Computed values

SiO2 film on the Si(001) substrate in model 2, interstitial H (charge -1; 3.1 Å into the Si from the interface; nearest its centre are H at 0.0 Å, Si at 1.6 Å and Si at 2.2 Å) in a stack / PBEsol on HSE06 geometries (remark: atoms' shifts narrowly missed their lab check; one small model of the interface) / initial-state Si 2p binding-energy shift caused by the defect (mean over 2 atoms 4.3 Å from the defect's centre, the lower in value of 2 sorts there) -0.35 eV / initial-state Si 2p binding-energy shift caused by the defect (one atom 4.3 Å from the defect's centre, the higher in value of 2 sorts there) -0.30 eV